Simulation summary

Q: What does r²SCAN give for a (110) surface slab of Ru2AuAl3 (about 11 Å thick (on the ordered crystal's own axes), with Ga for the outermost Al)?
A: The electron work function is 4.72 eV.

Q: What does r²SCAN give for the (11-20) surface plane of Hf2S [#194] (5.0 Å film)?
A: The electron work function is 3.52 eV.

Q: What does HSE06 give for the (110) surface plane of Ni3In4 [#12] (11.6 Å film)?
A: The electron work function is 4.05 eV.

Q: What does r²SCAN give for the (0001) surface plane of VCo3 [#166] (19.9 Å film) (remark: doubtful)?
A: The electron work function is 5.00 eV.

Task: estimate the r²SCAN result for an ultrathin sheet of Sb2CrS6 [#12] (1 layer).
Answer: electron work function 5.53 eV

Task: estimate the r²SCAN result for the (100) surface of Mg5Pt3 [I4/mcm] (10.2 Å film).
Answer: electron work function 3.76 eV

Task: estimate the r²SCAN result for the (110) surface plane of Ni3AuZn2 [#123] (4.0 Å film).
Answer: electron work function 4.74 eV

Q: What does r²SCAN give for the (100) surface of CaRuNiGa2 [I-4m2] (6.2 Å film)?
A: The electron work function is 3.99 eV.

Q: What does PBEsol give for the (100) surface plane of YTe2 [#129] (6.6 Å film)?
A: The electron work function is 4.60 eV.

Q: What does SOGGA give for an ultrathin sheet of Mo3Re2S7Te3 [#8] (2 layers) (remark: doubtful)?
A: The electron work function is 4.99 eV.

Task: estimate the r²SCAN result for the (110) surface plane of Ta3Ru [#225] (6.8 Å film).
Answer: electron work function 4.63 eV

Task: estimate the optB88-vdW result for the (010) surface plane of Fe4ZnGa [#12] (6.0 Å film).
Answer: electron work function 4.54 eV

Q: What does HSE06 give for the (110) surface plane of ScIrBi [#216] (11.3 Å film)?
A: The electron work function is 3.99 eV.

Q: What does r²SCAN+D3(BJ) give for the (111) surface plane of L12 ZrPt3 [#221] (9.2 Å film)?
A: The electron work function is 5.09 eV.

Q: What does PBEsol give for the (010) surface plane of VCr [#65] (8.3 Å film)?
A: The electron work function is 4.94 eV.

Q: What does PBEsol+SOC give for the (001) surface plane of CeGaO3 [#62] (5.4 Å film)?
A: The electron work function is 2.46 eV.